Calculated properties

(0001) surface of fluorinated α-Al₂O₃, 15.3 F atoms/nm², ligand transfer F* + AlCl(CH3)2 → CH3* + AlFCl(CH3), which hands CH3 to a top Al atom (originally bonded to 3 O and 3 F; already with 1 CH3 in place of as many F), 1.37 nm² surface cell by r2SCAN+rVV10 (remark: this method missed its lab check on barriers; a lower path may exist; a surface atom is also pulled from its site; other bonds change too; the product has a lower form) => effective barrier including desorption, defined as the largest rise from any state to a later state 2.36 eV
hydroxylated rutile SnO2(110), with 4.7 terminal OH and 4.7 bridging OH per nm², reaction O-H* + TiCl4 → O-TiCl3* + HCl (first ligand exchange), 1.29 nm² cell by r2SCAN+rVV10 (remark: this method missed its lab check on barriers; includes a rearrangement after desorption; sensitive to the slab's thickness; the saddle may be that of another motion) => energetic span of the reaction path, desorption included (largest rise from any state to a later one) 0.92 eV
ZnF₂(110), ligand transfer F* + SiCl3(CH3) → Cl* + SiFCl2(CH3), which hands Cl to a top Zn atom (originally bonded to 5 F), 1.65 nm² surface cell by rev-vdW-DF2//r2SCAN+rVV10 (remark: r2SCAN+rVV10 missed its lab check on barriers; a more strongly bound state lies off this path) => effective barrier including desorption, defined as the largest rise from any state to a later state 0.73 eV
(101)-oriented alpha-cristobalite SiO₂ with a silanol number of 4.9 OH/nm2 (all single silanols), reaction O-GeI3* + H → O-GeI2* + HI (ligand's removal by a hydrogen atom; following O-H* + GeI4 → O-GeI3* + HI; the grafted Ge is bonded to one O of the surface), 1.63 nm² supercell by HSE06-D3(BJ)//r2SCAN+rVV10 with a CCSD(T) cluster correction (remark: not checked against measurements; no saddle was found) => overall barrier for reaction and desorption, taken as the largest uphill energy difference from any earlier to any later state 0.41 eV
inward diffusion of F at the Si-terminated ZrSi2(021) surface, axes c < a < b, the most weakly bound atom of an adsorbed layer of 9.8 F atoms/nm² (6 per cell), with the others left on the surface, from its most stable site up to 2.58 Å deep to that 2.58 to 5.16 Å deep by rev-vdW-DF2 (remark: not checked against measurements; metastable, as a structure with a displaced host atom lies lower; the saddle leads to a state with another adatom moved) => energy barrier for the entire pathway, neglecting zero-point vibrational energy 0.69 eV, ZPE correction to Ea -0.02 eV, preexponential factor A at 300 °C 6.7e+12 s⁻¹
fluorinated (1̄11)-oriented slab of monoclinic ZrO₂ with 18.0 × 10¹⁴ fluorine atoms per cm², ligand transfer F* + BBr3 → Br* + BFBr2, which hands Br to a top Zr atom (originally bonded to 5 F and 3 O), 1.33 nm² surface cell by ωB97M-V//r2SCAN+rVV10 (remark: r2SCAN+rVV10 missed its lab check on barriers; a higher saddle may lie on the way; includes a rearrangement after desorption; the starting site has a lower form; the surface is metastable, as it has a lower form) => effective barrier including desorption, defined as the largest rise from any state to a later state 0.37 eV
hydroxylated m-HfO₂(1̄11) (2.3 terminal OH nm⁻², 2.3 bridging OH nm⁻²), reaction O-H* + W(NtBu)2(NMe2)2 → O-W(NtBu)2(NMe2)* + HNMe2 (first ligand exchange), 1.31 nm² surface cell by r2SCAN+rVV10 (remark: this method missed its lab check on barriers; a lower path may exist; the path ends above the lowest product, and the step's own rise may be far lower) => energetic span of the reaction path, desorption included (largest rise from any state to a later one) 1.18 eV